Calculated properties

crystal, space group, case, functional, electron affinity χ [eV]
monoclinic Ba2GeNAs(0 1 0) surface, P21/m, 6.3 Å slab, optPBE-vdW, 2.8
SiBiTe3, -, "Sn substitutional on Bi in a sheet, substituted fraction x = 1/6", HSE06, 5.1
rhombohedral BeHgZn2S4(11-20) surface, R3m, 7.5 Å slab, vdW-DF2, 4.5
Ca2VO4, -, "slab cut parallel to the (010) plane, thickness: approx. 14 Å, indexing: ordered cell", BEEF-vdW, 2.3